We ran r2SCAN+rVV10//PBE0-D3(BJ) on the gas-phase reaction Al(CH3)BrCl → AlCl + CH3Br (remark: the same calculation in ωB97M-V missed its lab check on main-group barriers) and found that its ΔH‡(298 K), single step is 399.1 kJ/mol.

When the gas-phase reaction Al(tBu)3 + H2O → Al(tBu)2(OH) + isobutane is calculated with ωB97M-V//PBE0-D3(BJ) (remark: not checked against measurements; the reactants first form a complex; the barrier from the reactants' complex may be much higher), the single-step enthalpy of the transition state relative to separated reactants at 298 K is -20.4 kJ/mol, the Gibbs free energy of activation at 298 K and 1 bar (one step, relative to separated reactants) is 28 kJ/mol, the Gibbs free energy of activation at 500 K and 1 bar (one step, relative to separated reactants) is 59 kJ/mol and the Gibbs free energy of activation at 700 K and 1 bar (one step, relative to separated reactants) is 91 kJ/mol.

When the gas-phase reaction BiH2Me → BiH + CH4 is calculated with PBE0-D3(BJ) (remark: not checked against measurements; the products need a change of spin), the one-step activation enthalpy at 298 K is 146.2 kJ/mol and the STS − S_reactants at 298 K and 1 bar, single step is 5 J/(mol K).

When the gas-phase reaction Ir(thd)(chd) + H2 → IrH(chd) + Hthd (chd: 1,3-cyclohexadiene, thd: 2,2,6,6-tetramethyl-3,5-heptanedionato) is calculated with ωB97M-V//PBE0-D3(BJ) (remark: not checked against measurements; the saddle lies below the separated products; oxidative addition wasn't searched), the single-step enthalpy of the transition state relative to separated reactants at 298 K is 107.8 kJ/mol, the Gibbs free energy of activation at 298 K and 1 bar (one step, relative to separated reactants) is 138 kJ/mol, the Gibbs free energy of activation at 500 K and 1 bar (one step, relative to separated reactants) is 160 kJ/mol and the Gibbs free energy of activation at 700 K and 1 bar (one step, relative to separated reactants) is 184 kJ/mol.

We ran ωB97M-V//ωB97X-D3(BJ) on the vapor-phase reaction of SiH3N(CH3)2 with Al(C2H5)3 to form SiH2(CH2CH3)(N(CH3)2) and AlH(C2H5)2 (remark: not checked against measurements) and found that its enthalpy of activation at 298 K (singlet pathway, from separated reactants) is 43.5 kJ/mol.

When the gas-phase reaction AsH2(NiPr2) → AsH + HNiPr2 is calculated with ωB97M-V//PBE0-D3(BJ) (remark: not checked against measurements; the products need a change of spin), the one-step activation enthalpy at 298 K is 173.4 kJ/mol, the one-step Gibbs energy of the transition state relative to the reactants at 298 K and 1 bar is 174 kJ/mol, the one-step Gibbs energy of the transition state relative to the reactants at 500 K and 1 bar is 174 kJ/mol and the one-step Gibbs energy of the transition state relative to the reactants at 700 K and 1 bar is 175 kJ/mol.

When the gas-phase reaction HCl + cyclo[CH2SiH2CH2SiH2] → CH3SiH2CH2SiH2Cl (second reactant: a molecular model of a carbosilane ring of two Si; surface modeled: a low-k organosilicate) is calculated with CCSD(T)//ωB97X-D3(BJ) (remark: not checked against measurements), the enthalpy of activation at 298 K (singlet pathway, from separated reactants) is 120.3 kJ/mol.

When the gas-phase reaction Al(CH3CH(CH2)CH3)2(hfac) → AlH(CH3CH(CH2)CH3)(hfac) + CH3C(CH2)CH3 (hfac: hexafluoroacetylacetonate) is calculated with PBE0-D3(BJ) (remark: the same calculation in ωB97M-V missed its lab check on main-group barriers), the ΔH‡(298 K), single step is 178.9 kJ/mol and the transition-state entropy relative to reactants at 298 K and 1 bar, one step is -8 J/(mol K).

We ran r2SCAN-D4//PBE0-D3(BJ) on the gas-phase reaction SeH(tBu) → SeH2 + Me2C=CH2 (remark: not checked against measurements; the program warned about an electronic state) and found that its one-step activation enthalpy at 298 K is 188.0 kJ/mol.

We ran r2SCAN-D4//ωB97X-D3(BJ) on the gas-phase abstraction Ru(CH2CHCHCH2)(PhEt) + CH3 → Ru(cyclo[C(CH2CH2)CHCHCHCHCH])(CH2CHCHCH2) + CH4 (PhEt: ethylbenzene) (remark: the same calculation in ωB97M-V missed its lab check on activation energies) and found that its H(TS) − H(separated reactants) at 298 K on the doublet (S = 1/2) surface is 42.8 kJ/mol.

We ran CCSD(T)//PBE0-D3(BJ) on the gas-phase reaction Rh(EtCp)(chd) → Rh(cyclo[CH2CHCHCHCHCH]) + cyclo[C(CH2CH3)CHCH2CHCH] (chd: 1,3-cyclohexadiene) (remark: the same calculation in ωB97M-V missed its lab check on main-group barriers; the saddle lies below the separated products; a bond opens before this saddle, over an unknown barrier) and found that its ΔH‡(298 K), single step is 301.1 kJ/mol.

When the gas-phase reaction Ru(chd)(CO)2 + Si(OH)2(OSiH3)2 → RuH(OSi(OH)(OSiH3)2)(chd)(CO)2 (second reactant: a molecular model of a geminal silanol; surface modeled: silica; chd: 1,3-cyclohexadiene) is calculated with ωB97M-V//ωB97X-D3(BJ) (remark: not checked against measurements), the enthalpy of activation at 298 K (singlet pathway, from separated reactants) is 56.5 kJ/mol.

We ran ωB97M-V//ωB97X-D3(BJ) on the reaction of InCl3 with HI to form InCl2I and HCl in the gas phase (remark: this method missed its lab check on activation energies) and found that its enthalpy of activation at 298 K (singlet pathway, from separated reactants) is -11.3 kJ/mol.

When the gas-phase reaction Ru(C6H6) + C6H5OH → RuH(OC6H5)(C6H6) (second reactant: a molecular model of a phenolic hydroxyl; surface modeled: an oxidised carbon mask, or a resist) is calculated with ωB97M-V//ωB97X-D3(BJ) (ωB97X-V for some structures) (remark: not checked against measurements; another of the model's groups binds in the highest saddle, which may lie too low), the enthalpy of activation at 298 K (singlet pathway, from separated reactants) is -43.3 kJ/mol.

We ran ωB97M-V//PBE0-D3(BJ) on the gas-phase reaction AlEt2Cl + HF → AlEtFCl + C2H6 (remark: not checked against measurements; the reactants first form a complex; the barrier from the reactants' complex may be much higher) and found that its single-step enthalpy of the transition state relative to separated reactants at 298 K is -21.8 kJ/mol, its Gibbs free energy of activation at 298 K and 1 bar (one step, relative to separated reactants) is 21 kJ/mol, its Gibbs free energy of activation at 500 K and 1 bar (one step, relative to separated reactants) is 50 kJ/mol and its Gibbs free energy of activation at 700 K and 1 bar (one step, relative to separated reactants) is 80 kJ/mol.

When the reaction of Zn(C2H5)2 with HCl to form Zn(C2H5)Cl and C2H6 in the gas phase is calculated with CCSD(T)//ωB97X-D3(BJ) (remark: the same calculation in ωB97M-V missed its lab check on activation energies; its basis overbinds saddles with such heavy atoms, so the barrier is probably too low), the enthalpy of activation at 298 K (singlet pathway, from separated reactants) is 22.5 kJ/mol.

When the reaction of SiH2Cl2 with HCl to form SiHCl3 and H2 in the gas phase is calculated with CCSD(T)//ωB97X-D3(BJ) (remark: the same calculation in ωB97M-V missed its lab check on activation energies), the enthalpy of activation at 298 K (singlet pathway, from separated reactants) is 163.6 kJ/mol.

When the gas-phase reaction GaH2(CF3) → GaH + CHF3 is calculated with ωB97M(2)//PBE0-D3(BJ) (remark: not checked against measurements), the one-step activation enthalpy at 298 K is 261.3 kJ/mol.

When the gas-phase reaction SnMe3(NEt2) → SnHMe3 + EtN=CHMe is calculated with r2SCAN-D4//PBE0-D3(BJ) (remark: not checked against measurements), the one-step activation enthalpy at 298 K is 221.0 kJ/mol.

When the gas-phase reaction WOBr4 + H2 → W(O)HBr3 + HBr is calculated with ωB97M(2)//PBE0-D3(BJ) (remark: not checked against measurements), the single-step enthalpy of the transition state relative to separated reactants at 298 K is 108.1 kJ/mol.

We ran CCSD(T)//PBE0-D3(BJ) on the gas-phase reaction Zr(nPr)(NMe2)3 → ZrH(NMe2)3 + propene (remark: not checked against measurements) and found that its one-step activation enthalpy at 298 K is 128.3 kJ/mol.

We ran RPBE//PBE0-D3(BJ) on the gas-phase reaction Al(CH3)2I → Al(CH2)I + CH4 (remark: the same calculation in ωB97M-V missed its lab check on main-group barriers) and found that its ΔH‡(298 K), single step is 302.7 kJ/mol.

We ran CCSD(T)//PBE0-D3(BJ) on the gas-phase reaction InMe2(NHtBu) → InMe2(NH2) + Me2C=CH2 (remark: not checked against measurements) and found that its one-step activation enthalpy at 298 K is 272.3 kJ/mol.

When the gas-phase reaction SiMe3Cl + H2O → SiMe3(OH) + HCl is calculated with ωB97M-V//PBE0-D3(BJ) (remark: not checked against measurements; the barrier from the reactants' complex may be much higher), the single-step enthalpy of the transition state relative to separated reactants at 298 K is 100.1 kJ/mol, the Gibbs free energy of activation at 298 K and 1 bar (one step, relative to separated reactants) is 144 kJ/mol, the Gibbs free energy of activation at 500 K and 1 bar (one step, relative to separated reactants) is 174 kJ/mol and the Gibbs free energy of activation at 700 K and 1 bar (one step, relative to separated reactants) is 204 kJ/mol.

We ran ωB97M-V on the gas-phase reaction Zr(OiPr)4 → ZrH(OiPr)3 + Me2CO (remark: not checked against measurements; the saddle lies below the separated products) and found that its one-step activation enthalpy at 298 K is 178.8 kJ/mol, its one-step Gibbs energy of the transition state relative to the reactants at 298 K and 1 bar is 186 kJ/mol, its one-step Gibbs energy of the transition state relative to the reactants at 500 K and 1 bar is 190 kJ/mol, its one-step Gibbs energy of the transition state relative to the reactants at 700 K and 1 bar is 193 kJ/mol and its STS − S_reactants at 298 K and 1 bar, single step is -25 J/(mol K).

When the gas-phase reaction Zr(NMe2)3(NEt2) → ZrH(NMe2)3 + EtN=CHMe is calculated with ωB97M(2)//PBE0-D3(BJ) (remark: not checked against measurements; the saddle lies below the separated products), the one-step activation enthalpy at 298 K is 152.5 kJ/mol.

We ran ωB97M(2)//PBE0-D3(BJ) on the gas-phase reaction AsH2(tBu) → AsH + isobutane (remark: not checked against measurements; the products need a change of spin) and found that its one-step activation enthalpy at 298 K is 203.3 kJ/mol.

When the gas-phase reaction Si(CH3)3(OC(CH3)(CHC(CH3)(O))) → Si(CH3)3(OH) + CH3C(O)CHCCH2 is calculated with ωB97M(2)//PBE0-D3(BJ) (remark: the same calculation in ωB97M-V missed its lab check on main-group barriers), the ΔH‡(298 K), single step is 310.0 kJ/mol.

When the gas-phase reaction SiH3Cl + H2O → SiH3(OH) + HCl is calculated with ωB97M(2)//PBE0-D3(BJ) (remark: not checked against measurements; the barrier from the reactants' complex may be much higher), the single-step enthalpy of the transition state relative to separated reactants at 298 K is 86.1 kJ/mol.

When gas-phase CH4 activation by W(CO)5 through oxidative addition to yield WH(CH3)(CO)5 is calculated with CCSD(T)//ωB97X-D3(BJ) (remark: the same calculation in ωB97M-V missed its lab check on activation energies; its basis overbinds saddles with such heavy atoms, so the barrier is probably too low), the enthalpy of activation at 298 K (singlet pathway, from separated reactants) is 66.0 kJ/mol.

When the gas-phase oxidative addition Ru(C2H5)Cp(CO) + SiH2Cl2 → Ru(SiH2Cl)(C2H5)CpCl(CO) is calculated with PBE0-D3(BJ)//ωB97X-D3(BJ) (remark: the same calculation in ωB97M-V missed its lab check on activation energies; part of the path wasn't followed, so the barrier may be higher), the enthalpy of activation at 298 K (singlet pathway, from separated reactants) is 8.0 kJ/mol.

We ran r2SCAN-D4//ωB97X-D3(BJ) on the gas-phase oxidative addition WCp2 + HCl → WHCp2Cl (remark: the same calculation in ωB97M-V missed its lab check on activation energies; strong spin-orbit coupling is left out) and found that its enthalpy of activation at 298 K (triplet pathway, from separated reactants) is -38.6 kJ/mol.